DFT results

r2SCAN predicts that CaSTe₄ [Cmcm] has a formation enthalpy of -0.4 eV per atom. PBEsol predicts that hexagonal Ni₃Sn (remark: doubtful) has a N(E) within ~0.2 eV of EF of 0.598 states/eV per atom. PBEsol gives Ge5Si [P3m1] (+1.5% biaxial strain in the (11-20) plane) a ΔE vs. the undeformed cell of 5.097 meV/atom and a half-trace of the in-plane stress tensor (compression negative) of 2.360 GPa. r2SCAN predicts that CHf₂N [P3̄m1] has an average volume per atom of 12 Å³/atom.